Simulation summary

Co2YLaSi4 (Pm) was studied in DFT-r2SCAN, where its slope of ln(magnetic moment) vs. ln(volume) equals 1.87 and its bulk modulus (K) equals 123 GPa.
Au5ZrMg4 (P4/mmm) was studied in DFT-r2SCAN, where its slope of ln(magnetic moment) vs. ln(volume) equals 0.08 and its bulk modulus (K) equals 98.6 GPa.
Within DFT-r2SCAN, Fe2TaZr (P4/mmm) is found to have a slope of ln(magnetic moment) vs. ln(volume) of 2.07 and a bulk modulus (K) of 170 GPa.
graftonite iron(II) phosphate was studied in r2SCAN+U, where its slope of ln(magnetic moment) vs. ln(volume) equals 0.05 and its bulk modulus (K) equals 85.3 GPa.
Within DFT-r2SCAN, CoSmSi (P4/nmm) (remark: 4f moments left out) is found to have a slope of ln(magnetic moment) vs. ln(volume) of 1.35 and a bulk modulus (K) of 77.8 GPa.
ZnY4N3 (P6_3/mmc) was studied in DFT-r2SCAN, where its slope of ln(magnetic moment) vs. ln(volume) equals -1.22 and its bulk modulus (K) equals 110 GPa.
Mn5Ni (Amm2) was studied in DFT-r2SCAN, where its slope of ln(magnetic moment) vs. ln(volume) equals 0.73 and its bulk modulus (K) equals 95.3 GPa.
Within DFT-r2SCAN, Cr4CuGeS8 (F-43m) is found to have a slope of ln(magnetic moment) vs. ln(volume) of 0.60 and a bulk modulus (K) of 84.8 GPa.